First-principles data

crystal	symmetry	system	theory	remark	energy gain on moving from the preferred terrace site to the preferred step site (positive if more stable at the step) [eV]	ΔE_step per unit step length (H, terrace → step) [meV/Å]	log10 enrichment factor of the preferred step site over the preferred terrace site from dilute-limit Boltzmann statistics at 25 °C	log10 enrichment factor of the preferred step site over the preferred terrace site from dilute-limit Boltzmann statistics at 200 °C	log10 enrichment factor of the preferred step site over the preferred terrace site from dilute-limit Boltzmann statistics at 400 °C
Cu (copper)	Fm3̄m	atomic H_ads on the (111) face, close-packed B step (triangular riser) of the non-reconstructed (332) vicinal face, 11.7 Å terrace width, H line density 1 per 7.6 Å of step	r2SCAN+rVV10 on rescaled PBEsol geometries	not checked against measurements; sensitive to the k-mesh	0.09	-12	1.5	1.0	0.7